Q: What does HSE06 give for Ba$_{3}$P$_{2}$O$_{2}$Te$_{6}$ (P$\bar{3}$m1, #164)?
A: The calculated smallest direct gap is 0.451 eV.

Q: What does HSE06+D3 give for Bi$_{2}$Sb$_{4}$SeTe$_{8}$ (Cm, #8) (+3.6% biaxial strain in the (001) plane)?
A: The calculated smallest direct gap is 0.416 eV, the energy relative to the unstrained cell is 18.03 meV/atom and the mean in-plane stress, positive in tension is 2.369 GPa.

Q: What does GW (G₀W₀@PBEsol) give for cubic BaTiO$_{3}$ (at 16 GPa)?
A: The calculated smallest direct gap is 3.389 eV.
As measured, BaTiO3 (Pm-3m) at ambient pressure has a band gap of 3.41 eV (thermal gap from high-temperature equilibrium conductivity (above 600 C), conductivity minimum vs PO2).

Q: What does PBEsol give for Ag$_{2}$SiSSe$_{2}$ (Cmc2$_{1}$, #36)?
A: The calculated smallest direct gap is 1.104 eV.

Task: estimate the vdW-DF-C09 result for ordered Mg$_{0.25}$Cd$_{0.75}$S (R3m, #160).
Answer: calculated smallest direct gap 1.481 eV

Q: What does HSE06 give for wurtz-stannite MgCu$_{2}$SiSe$_{4}$?
A: The calculated smallest direct gap is 2.132 eV.

Task: estimate the HSE06@PBE result for scheelite-type NaO$_{4}$I (+1% biaxial strain in the (001) plane).
Answer: calculated smallest direct gap 3.989 eV

Task: estimate the HSE06 result for La$_{2}$Mo$_{4}$O$_{15}$ (P2$_{1}$/c, #14) (+0.5% biaxial strain in the (001) plane).
Answer: calculated smallest direct gap 4.727 eV